DFT results

Hf3TiN4 (Pm-3m) / DFT-r2SCAN / real part of the dielectric function at 633 nm: -15 / imaginary relative permittivity (2nk) at 633 nm: 3.0
CsFeUSe3 (Cmcm) / r²SCAN+rVV10 / 3d-projected local density of states at the Fermi level per eV per iron atom: 0.86 / 6d-projected local density of states at the Fermi level per eV per uranium atom: 0.21 / 5f-projected local density of states at the Fermi level per eV per uranium atom: 0.78 / 4p-projected local density of states at the Fermi level per eV per selenium atom: 0.056